First-principles data

At the r²SCAN level, the Li6In3Sn (0 0 1) surface [P2_1/m, #11] shows a surface energy of 0.51 J/m².
According to r²SCAN, the Zr2TaC (10-14) surface [R-3m, #166] has a surface energy of 1.48 J/m².
According to r²SCAN, the (001) surface of Mn3Co4Ge [I4/mmm] has a surface energy of 2.00 J/m².
According to r²SCAN, the Th3AsN3 (0001) surface [R-3, #148] has a surface energy of 1.07 J/m².
At the r²SCAN level, the ScHf6N (2 2 -1) surface [C2/c, #15] shows a surface energy of 1.97 J/m².
According to r2SCAN+rVV10, the SrZnBi2 (0 4 1) surface [Cmcm, #63] has a surface energy of 0.46 J/m².
At the r²SCAN level, the K2AlF5 (1 0 0) surface [P4/mmm, #123] (remark: may be polar) shows a surface energy of 1.34 J/m².
According to r²SCAN, the (11-26) surface of ScHf2NbCo8 [R3m] has a surface energy of 2.42 J/m².